Calculated properties

With r²SCAN+rVV10, we obtain for one Sn atom on free-standing pristine monolayer InSe (remark: this method missed its lab check) a −ΔE_ads at the most stable site, relative to the free atom of 1.23 eV, an energy of the transition state for crossing the sheet, with the free atom as zero of 0.28 eV, a lowest-energy-site energy with respect to bulk tin of 2.16 eV and a saddle-point energy for Sn permeation through the sheet, relative to bulk Sn of 3.67 eV. With PBEsol (partly with r²SCAN force constants) + T-matrix and Boltzmann transport, we obtain for C on O's site in α-Al2O3 (space group R-3c) (charge -1, 1 unpaired electron, no free-carrier scattering, 1e20 defects/cm³) (remark: the same calculation in r2SCAN missed its lab check on dopants that give free carriers; the defect's scattering is probably a little low; leaves out scattering by the defect's spin or reorientation) an in-plane (⊥ c) lattice thermal conductivity at room temperature of 33.7 W/m·K and a κL ∥ c at room temperature of 34.5 W/m·K. With r²SCAN on HSE06 geometries, we obtain for a vacancy of C in C (space group Fd-3m) (charge +1, spin 1/2, about C2v symmetry, nucleus: C with 3 C at 1.48 to 1.50 Å, with the most spin, mean of 2 alike) (remark: in a test radical the isotropic part was over 25% off the all-electron value) a ¹³C Fermi contact term a of 214 MHz and a dipolar part of the ¹³C hyperfine interaction, (A∥ − A_iso)/2 of 56.7 MHz. Calculations on PH3 adsorption on fluorinated bixbyite Y2O3(111), bridging F coverage 3.1 nm⁻² (associative (non-dissociative) adsorption at 0.52 nm⁻²) with RPBE-D3//r²SCAN+rVV10 (remark: not checked against measurements) yield an adsorption energy, defined as E(adsorbate/surface) − E(surface) − E(free adsorbate) of -0.55 eV.